Calculated properties

* monoclinic Cs2Pt3O8 (C2/m): r2SCAN Pt 5d partial density of states at the Fermi level per eV per Pt atom 0.14, O 2p partial density of states at the Fermi level per eV per O atom 0.10
* orthorhombic Hf2ZrIr2CuAl3 (Amm2): r2SCAN Hf 5d partial density of states at the Fermi level per eV per Hf atom 0.28, Zr 4d partial density of states at the Fermi level per eV per Zr atom 0.34, Ir 5d partial density of states at the Fermi level per eV per Ir atom 0.34, Cu 3d partial density of states at the Fermi level per eV per Cu atom 0.041, Al 3p partial density of states at the Fermi level per eV per Al atom 0.12
* Y3Ir2Si3 (Cmcm): r2SCAN Y 4d partial density of states at the Fermi level per eV per Y atom 0.52, Ir 5d partial density of states at the Fermi level per eV per Ir atom 0.54, Si 3p partial density of states at the Fermi level per eV per Si atom 0.24
* RhRuO4 (I41md): r2SCAN Rh 4d partial density of states at the Fermi level per eV per Rh atom 0.62, Ru 4d partial density of states at the Fermi level per eV per Ru atom 0.78, O 2p partial density of states at the Fermi level per eV per O atom 0.26
* Ba3Al2Si4 (C2/m): r2SCAN Ba 5d partial density of states at the Fermi level per eV per Ba atom 0.060, Al 3p partial density of states at the Fermi level per eV per Al atom 0.009, Si 3p partial density of states at the Fermi level per eV per Si atom 0.056
* Sr2IrO4 (I41/acd): r2SCAN Sr 4d partial density of states at the Fermi level per eV per Sr atom 0.039, Ir 5d partial density of states at the Fermi level per eV per Ir atom 1.43, O 2p partial density of states at the Fermi level per eV per O atom 0.19
* monoclinic Sr8Ir2In (C2/m): r2SCAN Sr 4d partial density of states at the Fermi level per eV per Sr atom 0.59, Ir 5d partial density of states at the Fermi level per eV per Ir atom 0.23, In 5s partial density of states at the Fermi level per eV per In atom 0.023, In 5p partial density of states at the Fermi level per eV per In atom 1.29
* tetragonal ZrNi2Ga5 (I4/mmm): r2SCAN Zr 4d partial density of states at the Fermi level per eV per Zr atom 0.60, Ni 3d partial density of states at the Fermi level per eV per Ni atom 0.46, Ga 4s partial density of states at the Fermi level per eV per Ga atom 0.026, Ga 4p partial density of states at the Fermi level per eV per Ga atom 0.15
* monoclinic FePdP6 (C2/m): r2SCAN Fe 3d partial density of states at the Fermi level per eV per Fe atom 0.044, Pd 4d partial density of states at the Fermi level per eV per Pd atom 0.055, P 3p partial density of states at the Fermi level per eV per P atom 0.030
* tetragonal YNi2Si2 (P4/nmm): r2SCAN Y 4d partial density of states at the Fermi level per eV per Y atom 0.61, Ni 3d partial density of states at the Fermi level per eV per Ni atom 0.52, Si 3p partial density of states at the Fermi level per eV per Si atom 0.32
* orthorhombic Cr2MnRu (Pmmm): r2SCAN Cr 3d partial density of states at the Fermi level per eV per Cr atom 0.56, Mn 3d partial density of states at the Fermi level per eV per Mn atom 0.18, Ru 4d partial density of states at the Fermi level per eV per Ru atom 0.92
* tetragonal TaSiAs (P4/nmm): r2SCAN Ta 5d partial density of states at the Fermi level per eV per Ta atom 0.42, Si 3p partial density of states at the Fermi level per eV per Si atom 0.066, As 4s partial density of states at the Fermi level per eV per As atom 0.025, As 4p partial density of states at the Fermi level per eV per As atom 0.16
* rhombohedral ordered LaTe0.5S0.5 (R-3m): r2SCAN+rVV10 La 5d partial density of states at the Fermi level per eV per La atom 0.44, La 4f partial density of states at the Fermi level per eV per La atom 0.098, Te 5s partial density of states at the Fermi level per eV per Te atom 0.002, Te 5p partial density of states at the Fermi level per eV per Te atom 0.043, S 3p partial density of states at the Fermi level per eV per S atom 0.024
* Y6Ge2SbTe3 (C2/m): r2SCAN+rVV10 Y 4d partial density of states at the Fermi level per eV per Y atom 0.32, Ge 4s partial density of states at the Fermi level per eV per Ge atom 0.001, Ge 4p partial density of states at the Fermi level per eV per Ge atom 0.064, Sb 5s partial density of states at the Fermi level per eV per Sb atom 0.001, Sb 5p partial density of states at the Fermi level per eV per Sb atom 0.059, Te 5s partial density of states at the Fermi level per eV per Te atom 0.001
* Mg2PdAu (P4/mmm): r2SCAN Pd 4d partial density of states at the Fermi level per eV per Pd atom 0.16, Au 5d partial density of states at the Fermi level per eV per Au atom 0.050
* orthorhombic Sc6PS4 (Cmcm): r2SCAN Sc 3d partial density of states at the Fermi level per eV per Sc atom 0.82, P 3p partial density of states at the Fermi level per eV per P atom 0.042, S 3p partial density of states at the Fermi level per eV per S atom 0.056